Computed values

Formula, Space group, System, Theory, Remark, Result
cubic perovskite caesium manganese chloride, -, "neutral Mn vacancy, 40-site supercell", DFT (PBEsol), -, "avg. 1NN radial relaxation around the defect (+ outward, − inward) 0.248 Å; largest host-atom relaxation distance 0.248 Å"
SnCaK₂O₄, P2/m, "neutral K antisite on the Ca site, 32-site supercell", DFT (r2SCAN), -, "avg. 1NN radial relaxation around the defect (+ outward, − inward) 0.160 Å; largest host-atom relaxation distance 0.179 Å"
PdRu₄Ti₅, P4/mmm, "neutral Pd vacancy, 40-site supercell", DFT (r2SCAN), doubtful: the result may have an error that comes from the set-up or the analysis, "avg. 1NN radial relaxation around the defect (+ outward, − inward) -0.049 Å"
RhCo6Ni2Al3, Fmmm, "neutral Rh-on-Co antisite (next to 4 Al, 4 Co, 2 Ni and 2 Rh), 36-atom cell", DFT (r2SCAN), "doubtful: the cells may differ in a second way, such as a distortion that only some of them made, so their differences needn't come from the stated change", "avg. 1NN radial relaxation around the defect (+ outward, − inward) 0.035 Å; largest host-atom relaxation distance 0.367 Å"
Ni₂Ir₃La, P6/mmm, "neutral La vacancy, 36-site supercell", DFT (r2SCAN), -, "avg. 1NN radial relaxation around the defect (+ outward, − inward) -0.068 Å; largest host-atom relaxation distance 0.208 Å"
Pd₆YCa, P-6m2, "neutral Pd vacancy (site 1 of 2), 24-site supercell", DFT (r2SCAN), -, "avg. 1NN radial relaxation around the defect (+ outward, − inward) -0.011 Å; largest host-atom relaxation distance 0.098 Å"
HgCd₃Mg₂S₆, Cm, "neutral Hg antisite on the Mg site (site 2 of 2), 36-site supercell", hybrid DFT (HSE06), -, "avg. 1NN radial relaxation around the defect (+ outward, − inward) 0.091 Å; largest host-atom relaxation distance 0.109 Å"
Al₆CuIr, P4/mmm, "neutral Al antisite on the Ir site, 32-site supercell", DFT (r2SCAN), -, "avg. 1NN radial relaxation around the defect (+ outward, − inward) 0.033 Å; largest host-atom relaxation distance 0.195 Å"